Q: What does HSE06 (partly with r2SCAN force constants) + T-matrix and Boltzmann transport give for a Co interstitial in 4H-silicon carbide (4H polytype, charge +1, 2 unpaired electrons, no free-carrier scattering, 1e20 defects/cm³, direction-averaged) (remark: the same calculation in r2SCAN missed its lab check on dopants that give free carriers; the defect's scattering is probably a little low; leaves out scattering by the defect's spin or reorientation)?
A: The phonon thermal conductivity at 300 K including only the defect's force-constant perturbation and not its mass is 375 W/mK.